Computed values

SevenNet-0 (machine-learned potential) run on orthorhombic Co9Cu5 (space group Amm2), ε_biax = +2.4% in the (001) plane finished: ΔE vs. the undeformed cell = 7.301 meV atom⁻¹, average in-plane stress (σxx + σyy)/2 (tensile > 0) = 4.181 GPa